Computed values

ScBi4SbTe9 (Cm), Ge substituting for Bi (site 3 of 4), 1 in 12 by HSE06+D3(BJ) -> substitution energy 0.79 eV
alpha-tantalum hemicarbide, Ge incorporated on the Ta sublattice, substituted fraction x = 1/18 by OFR2 (remark: doubtful: it includes the strain energy of another functional's geometry) -> substitution energy 3.34 eV
trigonal InGa3Al2N6 (P31m) by PBEsol -> lowest optical phonon at the zone centre (negative if imaginary) 131.8 cm⁻¹
tetragonal Rb2RuCl4Br2(100) surface (I4/mmm), thickness t = 14.2 Å by LDA (remark: doubtful: it includes the strain energy of another functional's geometry) -> surface energy 0.21 J/m2
trigonal Ca2MgAg3 (P-3m1), Na incorporated on the Ca sublattice (site 2 of 3), substituted fraction x = 1/12 by r2SCAN -> lattice constant a 5.040 Å, lattice constant c 12.32 Å, mean distance from the doped site to its 8 nearest neighbours 2.913 Å, change in volume per atom -0.973 %
tetragonal Y4Ga2O(100) surface (I4/mmm), thickness t = 4.5 Å by r²SCAN+D3(BJ) (remark: doubtful: the gap is so narrow that the bands may be crossed or inverted) -> calculated smallest direct gap 0.125 eV
cubic Na6TeSeH2 (Fm-3m) by PBEsol -> density 2.938 g/cm³, mean distance to the nearest neighbour 2.496 Å, lattice constant a 9.219 Å, mean distance from Te to its 12 nearest neighbours 3.259 Å, mean distance from Se to its 12 nearest neighbours 3.259 Å
Ca2ZrO4 (Pbam), H substituting for O (5-fold site), 1 in 16 by r²SCAN+rVV10 -> net spin moment of the cell 1 μB, largest spin moment on one atom 0.209 μB
hexagonal Sc3Rh2In3 (P-62m), Ag incorporated on the Rh sublattice, substituted fraction x = 1/6 by PBEsol (remark: doubtful) -> substitution energy 0.89 eV
Hf2TaTe6 (C2/m) by rVV10 -> volume 30.8 Å³/atom
tetragonal Y4ScAg5(110) surface (P4/mmm), thickness t = 7.4 Å by r2SCAN -> density of states within about 0.2 eV of the Fermi level 0.901 states/eV per atom
hexagonal Ca3Ag3PSb2 (P-62m) by PET-OMat-S (machine-learned potential) -> bulk modulus 51 GPa